According to DFT (r2SCAN), the (100) surface plane of forsterite (Mg2SiO4) in Pnma has an ionization potential (IP) of 5.84 eV.
According to hybrid DFT (HSE06), Mg2CdZn2S5 in I-4m2 has a calculated E_gap of 3.39 eV.